{"compound": "MnPd15Sb4", "space_group": "P4/mmm, No. 123", "method": "r2SCAN", "states at the Fermi level per eV per atom of its element (Mn 3d)": 0.091, "states at the Fermi level per eV per atom of its element (Pd 4d)": 0.29, "states at the Fermi level per eV per atom of its element (Sb 5s)": 0.041, "states at the Fermi level per eV per atom of its element (Sb 5p)": 0.55}
{"compound": "KTa5O13", "space_group": "Pbcm, No. 57", "method": "r2SCAN", "mean Bader charge (K) [e]": 0.90, "mean Bader charge (Ta) [e]": 3.05, "mean Bader charge (O) [e]": -1.24}
{"compound": "AgAu3In", "space_group": "P2_1/m, No. 11", "method": "r2SCAN", "states at the Fermi level [per eV per atom]": 0.28}
{"compound": "GaIrCl6", "space_group": "C2, No. 5", "method": "r²SCAN+rVV10", "field gradient Vzz (Ga) [×10²¹ V/m²]": 1.35, "field gradient's asymmetry (Ga)": 0.07, "quadrupole coupling size (Ga) [MHz]": 5.58, "highest NQR line (Ga) [MHz]": 2.79}